DFT-r2SCAN predicts that a neutral C vacancy (V_C) (site 1 of 2) in Ge2Si2C (space group #8) (50-atom cell, μ_i = μ_i(pure element)) has a defect formation enthalpy ΔH_f of 0.77 eV.